DFT results

Crystal	Theory	Remark	0 K thermochemical threshold energy [eV]
gas-phase dissociative ionization e⁻ + Al(C5Me5)Me → Al(C5Me5) + CH3⁺ + 2 e⁻	B2GP-PLYP-D3(BJ)//ωB97X-D3(BJ)	not checked against measurements	10.82